crystal; symmetry; case; method; magnetic moment [μB per atom]; observed
rhombohedral BiFeO3; R3c; at 20 GPa; PBE0; 0.00; BiFeO3 (perovskite): saturation moment per atom = 0.01 μB (in a saturating field, 5 K, weak ferromagnetism of canted antiferromagnet, epitaxial film, SQUID magnetometry)
VSn2S6; #164; +3% uniaxial strain parallel to [0001]; DFT (LDA); 0.11; -
Mn3Co3Sn2; #38; biaxial ε_∥ = -1%, (001) plane; DFT-PBEsol; 1.35; -
CoZnSiO4; Imma; +2% biaxial strain in the (100) plane; DFT (LDA); 0.00; -
MgMnF4; #65; +3% strain along [010], no Poisson relaxation; BLYP+U; 0.83; -
FeSe; #166; lattice parameters set to MnSe values; DFT-PBE; 0.00; -
MnFe2Co3; #65; -; DFT-r2SCAN; 2.33; -
NiAg; #123; lattice parameters set to NiCu values; DFT-PBE; 0.02; -
MnFeTe2; P-3m1; -1% uniaxial strain along [0001]; DFT-PBE; 1.24; -
MnCoNi6; #123; biaxial ε_∥ = -0.8%, (001) plane; AM05; 1.09; -
Ti3AlN4; #221; lattice parameters set to Sc3AlN4 values; DFT-PBEsol; 0.00; -
MnFePt3Ni3; P-4m2; on the lattice of MnFeCo3Ni3; r2SCAN+rVV10; 1.20; -
FeGe2; #69; biaxial ε_∥ = +2%, (110) plane; rSCAN; 0.00; -
Fe5Co3PtNi; #38; biaxial ε_∥ = -1%, (001) plane; DFT-PBE; 1.87; -
Mn6ZnInC2; #123; -; DFT-PBEsol; 0.99; -
FeVO3F; #36; -; PBE+U; 0.00; -